We ran r²SCAN on monoclinic Ta3VO10 (Pm, no. 6) (remark: doubtful: it includes the strain energy of another functional's geometry) and found that its energy of formation is -2.9 eV/atom.

We ran GGA-PBEsol on a neutral interstitial C atom (C_{i}) in hexagonal close-packed osmium (36-atom host supercell) and found that its density of states within about 0.4 eV of the Fermi level is 0.554 states/eV per atom.

When SiC (phase not stated) is measured, the mean surface energy is 2.8 J/m² (ceramic). When the (10-10) facet of hexagonal SiC (carborundum) (P63/mmc, no. 194) (12.5 Å thick layer) is calculated with GGA-PBE, the surface energy is 3.0 J/m2.

When the neutral W vacancy (VW) (site 2 of 3) in trigonal TaW3S7Se (P3m1, no. 156) (vs. pure elements, 36 atoms/cell) is calculated with SevenNet-0 (machine-learned potential) (remark: doubtful: it includes the strain energy of another functional's geometry), the defect formation energy is 4.6 eV.

When a 2D form of SnCrTe3 is calculated with PW91, the ionization energy is 4.8 eV.

We ran r2SCAN+D3(BJ) on monoclinic In6Te2Se3S (Cm, no. 8) and found that its volume is 32 Å³/atom.

When trigonal GaAl2B3N6 (P3m1, no. 156) is calculated with r2SCAN+rVV10, the theoretical widest gap near the Fermi level is 4.122 eV and the theoretical gap between filled and empty levels is 4.122 eV.

We ran LDA on the (11-20) surface of La2GaAlO6 (R-3) (5.4 Å film) and found that its mean distance to the nearest neighbour is 1.937 Å, its distance between the film's outermost nuclei is 4.696 Å and its shortest distance between two atoms is 1.800 Å.

Experimentally, SiO2 (amorphous) has an electron affinity of 0.9 eV (298 K). When the (110) facet of orthorhombic tridymite (silicon(IV) oxide) (C2221, no. 20) (13.1 Å thick layer) is calculated with GGA-PBE, the electron affinity is 5.0 eV.

When hexagonal MgCo6Si5Ge (P-6m2, no. 187) is calculated with r²SCAN, the density of states within about 0.4 eV of the Fermi level is 0.387 states/eV per atom.

When an I substitutional on Te (I_{Te}) in hexagonal WVSe2Te2 (P-6m2, no. 187) (on 1 of 8 sublattice sites) is calculated with rVV10, the density of states within about 0.4 eV of the Fermi level is 0.316 states/eV per atom, the spin polarisation near the Fermi level is -35.46 %, the net spin moment of the cell is 2.996 μB and the largest spin moment on one atom is 0.713 μB.

When monoclinic Ba3SrMg2P3Cl3 (Cm, no. 8) is calculated with SevenNet-0 (machine-learned potential), the energy of formation is -1.4 eV/atom.